{"formula": "Mg3NiO4", "sg": "Pm-3m", "xc": "r2SCAN+U", "remark": "without scattering by spins", "κ_ph,a (600 K, r2SCAN+U BTE) [W/m·K]": 16.96, "b-axis κ_L at 600 K from the phonon BTE with r2SCAN+U [W/m·K]": 16.96, "lattice thermal conductivity along the c axis at 600 K (BTE, r2SCAN+U) [W/m·K]": 16.96, "largest eigenvalue of κ_lat (r2SCAN+U, phonon BTE, T = 600 K) [W/m·K]": 16.96, "directionally averaged isotopically pure lattice thermal conductivity κ_lat at 600 K from the Boltzmann transport equation with r²SCAN+U [W/m·K]": 17.33}